Calculated properties

the reaction Co(CH2CHCH2)(CO)3* → Co(CO)3* + CH2CHCH2* on Si-terminated CoSi2(111) precovered with 16.1 Si per nm², 1.49 nm² cell | rev-vdW-DF2 (remark: this method missed its lab check on clean surfaces' barriers) | energy barrier for the surface reaction from the adsorbed initial state: 1.21 eV | energy of the activated complex relative to the reactant in the gas phase: 0.25 eV
surface reaction CH3OH* → CH2OH* + H* on the (211) face of rhodium at an initial methylcyclopentadienyl (MeCp) coverage of 1.7 nm⁻², 1.78 nm² cell | r2SCAN+rVV10//rev-vdW-DF2 (remark: the same calculation in rev-vdW-DF2 missed its lab check on clean surfaces' barriers; the layer has a lower arrangement that the search missed; the slab's lower magnetic state isn't used; the clean surface's cell may differ in width) | change in transition-state energy from the clean surface, with both energies relative to the gas: 0.13 eV